[transition-state theory with Eckart tunneling on r2SCAN-D4//ωB97X-D3(BJ)] exchange reaction CrO2Cl2(g) + SiH3N(CH3)2(g) → CrO2(N(CH3)2)Cl(g) + SiH3Cl(g) (remark: not checked against measurements): log10 of the bimolecular rate constant in cm³/(molecule·s) at 100 °C (high-pressure limit) = -20.5, log10 of the bimolecular rate constant in cm³/(molecule·s) at 200 °C (high-pressure limit) = -19.6, log10 of the bimolecular rate constant in cm³/(molecule·s) at 300 °C (high-pressure limit) = -19.0, log10 of the bimolecular rate constant in cm³/(molecule·s) at 400 °C (high-pressure limit) = -18.5
[transition-state theory with Eckart tunneling on r2SCAN-D4//ωB97X-D3(BJ)] gas-phase protolysis Cu(dmap)2 + CH3OH → Cu(CH3O)(dmap) + Hdmap, Hdmap: 1-dimethylamino-2-propanol, dmap: 1-dimethylamino-2-propoxide (remark: the same calculation in ωB97M-V missed its lab check on rates; in ωB97M-V at 300 °C it's limited by the products' separation, so only an upper bound; overstated, as the saddle lies below the reactants): log10 of the bimolecular rate constant in cm³/(molecule·s) at 100 °C (high-pressure limit) = -19.1, log10 of the bimolecular rate constant in cm³/(molecule·s) at 200 °C (high-pressure limit) = -16.5, log10 of the bimolecular rate constant in cm³/(molecule·s) at 300 °C (high-pressure limit) = -15.0, log10 of the bimolecular rate constant in cm³/(molecule·s) at 400 °C (high-pressure limit) = -14.5